Computed values

formula  symmetry  system  method  remark  change in the work function from the clean surface's [eV]
Cu  Fm-3m  solute Mo on the (111) surface, unreconstructed, with the B step (close-packed, with a triangular microfacet), on the vicinal (332) surface with terraces 11.7 Å wide, one Mo per 7.6 Å of step, with Mo attached to the step as an adatom  GGA-PBEsol  converged only to about 0.04 eV  -0.22
Ru  P63/mmc  solute Sn on the (0001) surface, unreconstructed, with the B step (close-packed, with a triangular microfacet), on the vicinal (01-19) surface with terraces 10.5 Å wide on average, between A and B steps in turn, one Sn per 8.1 Å of step, with Sn in place of a top-layer Ru atom at the step's foot  GGA-PBEsol  converged only to about 0.04 eV  -0.01
Pt  Fm-3m  solute Ag on the (111) surface, unreconstructed, with the B step (close-packed, with a triangular microfacet), on the vicinal (332) surface with terraces 12.8 Å wide, one Ag per 8.3 Å of step, with Ag in place of a top-layer Pt atom in the terrace's middle  GGA-PBEsol  converged only to about 0.04 eV  -0.05
Mo  Im-3m  solute Sn on the (110) surface, unreconstructed, with the step along [1-11], on the vicinal (5 4 -1) surface with terraces 11.5 Å wide, one Sn per 8.1 Å of step, with Sn as an adatom on the terrace  GGA-PBEsol  converged only to about 0.04 eV  -0.01